Computed values

crystal & system & theory & remark & result \\
\hline
Rh(acac)3* ⟶ Rh(CH$_{3}$C(O)CHC(CH$_{2}$)O)(acac)2* + H* over Rh(211) at a precoverage of 4.5 Si nm⁻² & 1.78 nm² cell, acac: acetylacetonate & harmonic transition-state theory on r2SCAN+rVV10//rev-vdW-DF2 & the same calculation in rev-vdW-DF2 missed its lab check on clean surfaces' barriers; the slab's lower magnetic state isn't used; may be too fast, as any rise to the separated fragments isn't counted & log10 of the forward rate constant in s⁻¹ at 200 °C 8.1; log10 of the forward rate constant in s⁻¹ at 300 °C 8.9; log10 of the forward rate constant in s⁻¹ at 400 °C 9.5; log10 of the reactive sticking coefficient at 300 °C 0.0 \\
decomposition of surface-bound RuCl4 to surface-bound RuCl3 and Cl on Ru(0001) with 5.9 coadsorbed CH3 per nm² & A = 1.02 nm² & harmonic transition-state theory on RPBE//rev-vdW-DF2 & the saddle has no imaginary mode on a rigid slab; the layer rearranges into a higher form than its reference, and a lower one may exist; may be too fast, as any rise to the separated fragments isn't counted & log10 of the forward rate constant in s⁻¹ at 200 °C 10.1; log10 of the forward rate constant in s⁻¹ at 300 °C 10.6; log10 of the forward rate constant in s⁻¹ at 400 °C 10.9; log10 of the reactive sticking coefficient at 300 °C, neglecting site blocking by the layer 0.0 \\
the reaction CCCH2CH2C(O)O* → CCCH2CH2CO* + O* on Ir(100) & - & harmonic transition-state theory on r2SCAN+rVV10//rev-vdW-DF2 & the same calculation in rev-vdW-DF2 missed its lab check on barriers & log10 of the forward rate constant in s⁻¹ at 200 °C 9.1; log10 of the forward rate constant in s⁻¹ at 300 °C 9.6; log10 of the forward rate constant in s⁻¹ at 400 °C 10.0; log10 of the site-normalized backward rate constant in s⁻¹ at unit coverages, 300 °C 7.0 \\
the reaction Cu(hfac)(cod)* → Cu(CF3C(O)CC(CF3)O)(cod)* + H* on Al-terminated θ-CuAl2(001) precovered with 21.9 Cu per nm² & 1.83 nm² cell, cod: 1,5-cyclooctadiene, hfac: hexafluoroacetylacetonate & harmonic transition-state theory on r2SCAN+rVV10//rev-vdW-DF2 & the same calculation in rev-vdW-DF2 missed its lab check on clean surfaces' barriers; the surface itself rearranges; the layer rearranges into a lower form than its reference; an adsorbed state may be short-lived; it may split as it lands; the barrier may be far too high, as the path may not begin at the reactant's lowest pose; counts from the reactant's rearranged layer; the top may be too high, as its layer is in a higher form than the reactant's; the layer is metastable; may be too fast, as any rise to the separated fragments isn't counted & log10 of the forward rate constant in s⁻¹ at 200 °C -0.1; log10 of the forward rate constant in s⁻¹ at 300 °C 2.0; log10 of the forward rate constant in s⁻¹ at 400 °C 3.5 \\
decomposition step of surface-bound cyclic CH$_{2}$CH$_{2}$CH$_{2}$CH$_{2}$CH to cyclic CH$_{2}$CH$_{2}$CH$_{2}$CHCH plus adsorbed H on Al/Ru-terminated RuAl(110) & - & harmonic transition-state theory on optB88-vdW//rev-vdW-DF2 & the same calculation in rev-vdW-DF2 missed its lab check on barriers & log10 of the forward rate constant in s⁻¹ at 200 °C 12.9; log10 of the forward rate constant in s⁻¹ at 300 °C 12.9; log10 of the forward rate constant in s⁻¹ at 400 °C 13.0; log10 of the site-normalized backward rate constant in s⁻¹ at unit coverages, 300 °C 8.0 \\